* Ba₅Al₅Si in P6̄m2, No. 187, neutral vacant aluminum site (VAl) (3-fold site), 44-atom supercell, elemental reference states: PET-MAD-S 1.6 (machine-learned potential) defect formation energy 1.19 eV
* (112̄0) CsInVCl₆ surface in P312, No. 149, t_film = 6.5 Å: GGA-PBEsol (remark: not the ground state) theoretical band gap 0.30 eV
* LiVO₂ in I4₁/amd, No. 141, neutral oxygen self-interstitial (Oᵢ), 32-atom supercell, elemental reference states: GGA-PBEsol (remark: doubtful: two programs disagree under PBEsol) defect formation energy 1.87 eV
* Ba₂La₄As₃N₂ in I4/mmm, No. 139, neutral vacant arsenic site (VAs) (8-fold site), 33 atoms per supercell: GGA-PBEsol density of states within about 0.4 eV of the Fermi level 0.347 states/eV per atom